gas-phase electron-impact dissociative ionization ScBr2(NH2) + e⁻ → NH2⁺ + ScBr2 + 2e⁻ by B2GP-PLYP-D3(BJ)//ωB97X-D3(BJ) (remark: not checked against measurements) → thermochemical reaction threshold ΔE(0 K) 15.55 eV
a-InGaZnO4 (cooling rate 3 K/ps), O atom (bonded to 1 In and 3 Zn at 1.93 to 2.16 Å), defect-free, quenched sample 4 by r2SCAN with semicore states (remark: such values missed their lab check; a learned potential made the glass; the sign means little, as η is near 1) → C_Q(¹⁷O) -2.41 MHz
surface dissociation step P2(ad) → 2 P(ad) on iridium(211) by rev-vdW-DF2 (remark: not checked against measurements; a pose with a barely broken bond is lower) → ΔE of reaction with adsorbates at infinite separation -1.47 eV
Ga2O3 in the amorphous state, O atom (neighbours Ga at 1.85 Å (which has 4 O), Ga at 1.85 Å (4 O), Ga at 1.93 Å (5 O)), defect-free, quenched sample 3, 1 eV broadening, energy scale calibrated to ZnO's measured peak by r2SCAN with half a core hole (remark: not checked against measurements; a learned potential made the glass) → O K-edge absorption cross section at the 1st of 4 peaks 1.04 Mb, peak absorption cross section at the oxygen K edge (2nd peak out of 4) 1.17 Mb, O K-edge absorption cross section at the 3rd of 4 peaks 1.17 Mb, absolute height of the 4th of 4 oxygen K-edge XAS peaks 0.69 Mb
Y adatom on free-standing monolayer InSe by HSE06 (remark: the same atoms are lower as another defect; such values missed their lab check) → (+/0) charge transition level above the VBM 1.61 eV, (+/0) charge transition level below the CBM 0.65 eV, defect level ε(+1/0) with respect to the vacuum level -4.82 eV, (0/−) charge transition level above the VBM 2.12 eV, (0/−) charge transition level below the CBM 0.15 eV, defect level ε(0/-1) with respect to the vacuum level -4.31 eV
thermal ALD of Ni2Si on Ni-terminated δ-Ni2Si(100) (axes b < a < c) from Ni(dmap)2, then SiH2Cl2, doses: 10 Pa for 2 s then 100 Pa for 10 s, with 5 s purges, dmap: 1-dimethylamino-2-propoxide by a mean-field microkinetic model on r2SCAN+rVV10//rev-vdW-DF2 (worse than guessing on published processes) (remark: this model missed its lab check; growth from the precursor alone may be false; the model has no sink for the precursor's carbon, so any that stays limits growth; some by-products' volatility is assumed; no growth of Ni2Si, with solid SiO2 favoured; that may be false, as this functional puts deposition too far uphill) → net Ni loading per cycle at T = 100 °C 0.00 atoms/nm², net Si loading per cycle at T = 100 °C 0.00 atoms/nm²
extra O atom at an interstitial site near the amorphous SiO2/amorphous InGaZnO4 interface, 2.9 Å into the amorphous InGaZnO4 from interface 2, bonded to 2 O + 1 Zn at charge +2, bonded to 1 In + 1 Si + 2 Zn at charge -2, Fermi level at the VBM of amorphous InGaZnO4, against O2 molecules by HISS (remark: one site in one model; its depth differs with its charge; not checked against measurements) → defect formation energy in charge state +1 -0.83 eV, defect formation energy in charge state -1 3.66 eV
Si(100)(2×1) with two Cl atoms per dimer (one on each Si), etch step (*Si)2(*SiCl)SiCl + H2O(g) → (*Si)2(*SiCl)Si(OH) + HCl(g) (H2O replacing Cl), 1.18 nm² cell by r2SCAN+rVV10 → ZPE correction to the activation energy from the adsorbed state -0.01 eV, vibrational zero-point correction to the saddle-point energy relative to the infinitely separated reactants 0.06 eV, change in zero-point energy upon adsorption, before reaction 0.07 eV, ZPE contribution to the overall reaction energy (reactants and products both separated) -0.07 eV
Cu native-oxide surrogate, Cu2O(100) with 5.6 bridging OH per square nanometer, reaction HfCl4 → HfCl3* + Cl* at a full inhibitor layer of ethanol (bound by EtOH + OH* → C2H5O* + H2O; 5.6 per nm²), less one molecule per cell,, 1.43 nm² cell, gas at 10 Pa by transition-state theory on r2SCAN+rVV10 (remark: not checked against measurements; a higher saddle may lie on the way; a product has no bond to the surface, and might desorb; with estimated vibrations) → log10(k_−1/s⁻¹) for the reverse step at 250 °C 5.0
CH3C(N)NC(CH2)CHO(ads) on Cu(111) by rev-vdW-DF2 → adsorbate net charge from Bader charge analysis -1.30 e, work function shift on adsorption at 1 adsorbate per 0.9 nm² -0.35 eV, upper end of the adsorbate's harmonic vibrational spectrum 3081 cm-1
substitutional As at a lattice site 4.0 Å below the ferromagnetic Ni(111) surface by rev-vdW-DF2 (remark: this method missed its lab check on pure metals) → substitutional formation energy E_f (μ_As from gaseous AsH3 minus 3/2 H2, μ_Ni from ferromagnetic solid Ni) -1.27 eV
amorphous In-Ga-O with In:Ga = 2:1, O atom (bonded to 2 In and 2 Ga; 3.66 Å from the defect) at an O vacancy holding one H (charge +1; as H on metal; the missing O was bonded to 3 In and 1 Ga; nearest metals In at 2.1 Å, Ga at 2.1 Å, In at 2.4 Å, In at 2.6 Å and In at 3.3 Å) by LAK on r2SCAN geometries (remark: such values missed their lab check; a learned potential made the glass) → C_Q(¹⁷O) -1.88 MHz
S-for-Zr substitution in a freestanding 1T-phase ZrS2 monolayer by HSE06 (remark: one charge is never the lowest in HSE06 (negative U); such values missed their lab check) → (0/−) charge transition level above the VBM 2.00 eV, (0/−) charge transition level below the CBM 0.06 eV, defect level ε(0/-1) with respect to the vacuum level -5.11 eV, (−/2−) charge transition level above the VBM 1.73 eV, (−/2−) charge transition level below the CBM 0.32 eV, defect level ε(-1/-2) with respect to the vacuum level -5.38 eV
MoOCl3 + NH3 → Mo(NH2)(OH)Cl3 (addition, gas phase) by transition-state theory with Eckart tunneling on ωB97M-V//ωB97X-D3(BJ) (remark: not checked against measurements; may be far slower at low pressure; the pair may be trapped as a complex) → log₁₀[k∞(100 °C)/(cm³ molec⁻¹ s⁻¹)] -28.2, log₁₀[k∞(200 °C)/(cm³ molec⁻¹ s⁻¹)] -25.4, log₁₀[k∞(300 °C)/(cm³ molec⁻¹ s⁻¹)] -23.4, log₁₀[k∞(400 °C)/(cm³ molec⁻¹ s⁻¹)] -22.0
polar orthorhombic (Pca21) ZrO2 with Ce on 6.25% of the cation sites, (001) film at -3% biaxial strain, one quasi-random Zr30Ce2O64 cell, single domain, axis 1 the long one and 3 along the polarization as counted from fluorite by r2SCAN+rVV10 (remark: not checked against measurements; functionals disagree widely) → e33 -0.74 C/m2
gaseous isopropoxodimethylaluminium (AlMe2(OiPr)), C atom (bonded to 3 H and C; one of 2 alike), isolated molecule by r2SCAN ΔSCF on r2SCAN+rVV10 geometries (remark: its lab check passed, but lacked some of these elements) → C 1s ionization potential (IP, relative to vacuum, aligned to one experimental line) 290.29 eV, ΔEB(C 1s) relative to C bound to 4 H in CH4(g) -0.55 eV, initial-state part of BE(C 1s) − BE(1s of C bonded to 4 H in CH4 gas) 0.10 eV, core-hole screening part of the C 1s CLS relative to C coordinated to 4 H in an isolated CH4 molecule -0.65 eV
ZnTe (F-43m), 30° Shockley partial, Burgers vector 1/6⟨112⟩, line along ⟨110⟩, glide plane (111), lowest core structure found, dipole array with cores 21 Å apart by r²SCAN (remark: not checked against measurements) → smallest bond angle in the tellurium-core dislocation structure 84 °, largest bond angle in the Te core 134 °, min. ΔV_Voronoi/V_bulk, Te core -2.6 %, maximum change in atomic Voronoi volume relative to bulk at the Te core 9.6 %
gaseous In(NEtMe) by ωB97M-V//PBE0-D3(BJ) → ground-state spin multiplicity (2S+1) 1
TiI2 on Si-terminated C54-TiSi2(111) by r2SCAN+rVV10//rev-vdW-DF2 (remark: the same calculation in rev-vdW-DF2 missed its lab check) → formation energy referenced to solid Ti and gas-phase HI and H2 -4.08 eV
dissociation of adsorbed SiICH2CHCH2 into adsorbed CH2CHCH2 and SiI on the Si-terminated CoSi2(111) surface by rev-vdW-DF2 → dTS(C-Si), breaking bond 2.51 Å, ν‡ (magnitude of the imaginary frequency, fixed slab) 176 cm-1, Bader charge on the adsorbate in the transition state (net) -1.02 e, E_ZPE(TS) − E_ZPE(IS) -0.05 eV
gaseous MoCp2F2, name: bis(cyclopentadienyl)difluoromolybdenum by ωB97M-V//ωB97X-D3(BJ) → Mo 4d character of the excess-electron orbital in the rearranged anion 63 %, C 2p character of the excess-electron orbital in the rearranged anion 22 %, F 2p character of the excess-electron orbital in the rearranged anion 12 %, excess-electron orbital RMS radius, rearranged anion 1.8 Å
dissociation of adsorbed CH3C into adsorbed CH2C and H on Mo(110) by harmonic transition-state theory on RPBE//rev-vdW-DF2 → log₁₀ of the forward rate constant kf (s⁻¹) at 200 °C 6.5, log₁₀ of the forward rate constant kf (s⁻¹) at 300 °C 7.6, log₁₀ of the forward rate constant kf (s⁻¹) at 400 °C 8.3, common logarithm of the rate constant of the back reaction in s⁻¹ per site, at 300 °C and unit coverages 7.9
aqueous equilibrium [GaF4(H2O)2]⁻ + F⁻ ⇌ [GaF5]²⁻ + 2 H2O by r2SCAN-D4/SMD//B3LYP-D4 with no outer waters (remark: the same calculation in ωB97M-V/SMD missed its lab check; the method's mean absolute error on like measurements is 8.8 log units) → log K for binding at 25 °C 12.6
an isolated pair of neutral Y and Hf atoms, lowest electronic state found, head-on collision, by centre-of-mass energy by scalar-relativistic ωB97M-V (remark: not checked against measurements; lacks spin-orbit coupling, which matters here) → closest-approach distance at 1 eV 2.035 Å, closest-approach distance at 3 eV 1.904 Å, closest-approach distance at 10 eV 1.697 Å, closest-approach distance at 30 eV 1.459 Å, closest-approach distance at 100 eV 1.179 Å
silicon-rich hydrogenated amorphous silicon nitride (SiN:H) with 13% H (modelled as Si52N56H16), reaction Si-N + HF → Si-F + H-N of one molecule with one Si-N bond, at one 1.78 Å bond picked for a low transition state, with the attacked Si bonded to 3 N and 1 Si, and the leaving N to 3 Si at angles of 103° and 113° to the bond, at the transition state by r2SCAN+rVV10 (remark: the glass is a bond-switching model; the attacked bond doesn't fully break) → imaginary frequency (rest of the glass fixed) 453 cm-1, r(Si_attacked–N_leaving) 1.88 Å, Si–F_mol distance at the attacked Si 2.18 Å, separation between the incoming molecule's F and the transferred H 1.08 Å, internuclear distance r from the migrating H to the leaving-group N 1.39 Å
gas-phase reaction Hf(OMe)4 + H2S → Hf(OMe)3(SH) + MeOH by r2SCAN-D4//PBE0-D3(BJ) (remark: not checked against measurements; the saddle lies below the separated products; the barrier from the reactants' complex may be much higher) → enthalpy of activation at 298 K (one step, relative to separated reactants) -1.4 kJ/mol
non-defect In-O bond near the interface of a-In3GaZn2O8 covered by a-Al2O3, 3.3 Å into the amorphous In3GaZn2O8 from interface 2, total charge 0, reaction: In-O + H2 → In-H + H-O by r²SCAN (remark: one path at one site in one model; the bonds that change differ from those named; an end point may not be fully relaxed; not checked against measurements) → initial-state energy relative to the isolated neutral site and gas-phase H2 0.49 eV
the gas-phase dissociation LuCl3 → LuCl2 + Cl by r2SCAN-D4//ωB97X-D3(BJ) (remark: not checked against measurements) → bond dissociation energy D_0 5.23 eV
wurtzite AlN with Sc on 41.7% of the cation sites, (0001) film at -3% biaxial strain, one quasi-random Al28Sc20N48 cell by LDA (remark: not checked against measurements) → piezoelectrically stiffened longitudinal sound velocity along the c axis 8.64 km/s
GaAs, complex formed by nitrogen at the arsenic position and a missing gallium atom (N_As–v_Ga), charge -2, spin 1/2, about C1 symmetry, nucleus: As with 4 Ga at 2.45 to 2.50 Å, 7.71 Å from the atom with the most spin by PBEsol on HSE06 geometries → arsenic-75 quadrupolar coupling constant CQ 11.7 MHz, site spin magnetisation (Voronoi-cell integration) 0.034 electrons
am-Al2O3 with a surface F concentration of 7.2 at./nm², surface Al atom (bonded to 2 F and O, and to F of the adsorbate; 0.1 Å above the adsorbate-free surface's top heavy atom) beside reacted SiF4 (split into F3Si (on Al, F and O) and F (on Al)), coverage 0.90 per nm² by PBEsol ΔSCF on r2SCAN+rVV10 geometries (remark: its lab check passed, but had no case like this; one small patch, and a learned potential made the glass; the surface is metastable, as it has a lower form; other products may be lower) → ΔBE(Al 2p3/2) vs. the substrate peak -0.09 eV
hydrogenated amorphous silicon, with 10% H (modelled as H12Si108), one CH4 molecule, at one cell's lowest site, centred 2.86 Å from the nearest atom of the undisturbed glass, closest contact H to Si 2.41 Å, at rest by r2SCAN+rVV10 (remark: a learned potential made the glass) → net Bader charge on the molecule -0.09 e, maximum bond length in the molecule 1.090 Å, displacement of the most displaced atom of the amorphous host 0.16 Å, ΔE_strain of the amorphous host 0.15 eV